DFT results

| Formula | Space group | Theory | Heat of formation [eV/atom] | experiment |
|---|---|---|---|---|
| 1T-tin(IV) selenide | #164 | r²SCAN+rVV10 | -0.44 | formation enthalpy = -121.34 kJ/mol, or -0.41919 eV/atom |
| tetragonal AlCu2BSe4 | #82 | OFR2 | -0.41 | - |